According to GGA-PBEsol, H-type La2Si2O7 (P-1) (+1.6% uniaxial strain along [010]) has a lowest zone-center optical phonon frequency (negative if imaginary) of 44.79 cm⁻¹, an average ε_∞ of 3.737 and a direction-averaged n(0) of 1.933. In experiments on unstrained La2Si2O7 (phase not stated), the refractive index is 1.752 (at 589 nm, least principal value).
At the PET-OMat-S (machine-learned potential) level, Bi2CdBa2 (Cmc21) shows a lowest zone-center optical phonon frequency (negative if imaginary) of 36.56 cm⁻¹.
According to Stillinger-Weber (force field), ZnCd6Te7 (R3m) has a lowest zone-center optical phonon frequency (negative if imaginary) of 20.98 cm⁻¹.
At the PET-OMat-S (machine-learned potential) level, OsRbCsCl4Br2 (I-4m2) shows a lowest zone-center optical phonon frequency (negative if imaginary) of 29.26 cm⁻¹.
At the GGA-PBEsol level, HgNa4P2 (R-3m) shows a lowest zone-center optical phonon frequency (negative if imaginary) of 43.76 cm⁻¹.
At the EAM (force field) level, Cu3Pt4W (I4/mmm) shows a lowest zone-center optical phonon frequency (negative if imaginary) of 77.44 cm⁻¹.
According to PET-OMAD-S (machine-learned potential), In2BPAs2 (Pm) has a lowest zone-center optical phonon frequency (negative if imaginary) of 30.76 cm⁻¹.
At the GGA-PBEsol level, CoRu2Mn (I4/mmm) (remark: not the ground state) shows a lowest zone-center optical phonon frequency (negative if imaginary) of 163.2 cm⁻¹.
According to GGA-PBEsol, Al4CuNi2 (C2/m) has a lowest zone-center optical phonon frequency (negative if imaginary) of 128.3 cm⁻¹.
According to GGA-PBEsol, TlAg7 (Fm-3m) has a lowest zone-center optical phonon frequency (negative if imaginary) of 59.70 cm⁻¹.
At the r²SCAN level, HgZnCdMgTe4 (Pmm2) shows a lowest zone-center optical phonon frequency (negative if imaginary) of 22.97 cm⁻¹.
According to GGA-PBEsol, Ta3Pd (Pm-3n) has a lowest zone-center optical phonon frequency (negative if imaginary) of 84.74 cm⁻¹.
According to GGA-PBEsol, In3AuSb2Te2 (P-4m2) has a lowest zone-center optical phonon frequency (negative if imaginary) of 21.06 cm⁻¹.
At the HSE06 level, TaRu2Al2Ge (I4/mmm) shows a lowest zone-center optical phonon frequency (negative if imaginary) of 50.90 cm⁻¹.
According to HSE06, AgAl2Te4 (P-42m) has a lowest zone-center optical phonon frequency (negative if imaginary) of 48.25 cm⁻¹.
At the PET-OMat-S (machine-learned potential) level, AlCuAgSc (F-43m) shows a lowest zone-center optical phonon frequency (negative if imaginary) of 102.0 cm⁻¹.
According to PET-OMAD-S (machine-learned potential), PtNiBa2S6 (P3m1) has a lowest zone-center optical phonon frequency (negative if imaginary) of 28.98 cm⁻¹.
At the MACE-MPA-0 (machine-learned potential) level, Al3SiCP2N (Pm) shows a lowest zone-center optical phonon frequency (negative if imaginary) of 132.8 cm⁻¹.
According to r²SCAN, NaNbO3 (Pm-3m) (at 4 GPa) has a lowest zone-center optical phonon frequency (negative if imaginary) of -169.9 cm⁻¹.
According to PET-OMat-S (machine-learned potential), AuCoTaMg (P4mm) has a lowest zone-center optical phonon frequency (negative if imaginary) of 74.16 cm⁻¹.
At the SevenNet-0 (machine-learned potential) level, Ba3SnO4 (Amm2) shows a lowest zone-center optical phonon frequency (negative if imaginary) of -255.7 cm⁻¹.
According to r²SCAN, NiIrP (P4/nmm) has a lowest zone-center optical phonon frequency (negative if imaginary) of 41.29 cm⁻¹.
According to MACE-MPA-0 (machine-learned potential), Ag3AuCa (I4mm) has a lowest zone-center optical phonon frequency (negative if imaginary) of 61.78 cm⁻¹.
At the HSE12 level, Al5Ag2Ti (I4/mmm) shows a lowest zone-center optical phonon frequency (negative if imaginary) of 88.96 cm⁻¹.
According to SevenNet-l3i5 (machine-learned potential), Pt7Mo (P-6m2) has a lowest zone-center optical phonon frequency (negative if imaginary) of 65.09 cm⁻¹.
According to SevenNet-l3i5 (machine-learned potential), AuNi2Hf2 (P4/mbm) has a lowest zone-center optical phonon frequency (negative if imaginary) of 41.86 cm⁻¹.
At the HSE06+D3(BJ) level, C2H6N10O2 (P-1) (at 2 GPa) shows a lowest zone-center optical phonon frequency (negative if imaginary) of 68.85 cm⁻¹.
According to HSE06, W3HfN2 (P4mm) has a lowest zone-center optical phonon frequency (negative if imaginary) of 113.2 cm⁻¹.
At the MACE-MPA-0 (machine-learned potential) level, Mn3CoIn4 (P4/mmm) shows a lowest zone-center optical phonon frequency (negative if imaginary) of 53.17 cm⁻¹.
According to r²SCAN, Pd3Pt2 (I4/mmm) has a lowest zone-center optical phonon frequency (negative if imaginary) of 65.12 cm⁻¹.
At the GGA-PBEsol level, MoLi4Cs2O6 (P-3m1) shows a lowest zone-center optical phonon frequency (negative if imaginary) of -121.3 cm⁻¹.
According to GGA-PBEsol, In5AuY3 (P-62m) has a lowest zone-center optical phonon frequency (negative if imaginary) of 61.25 cm⁻¹.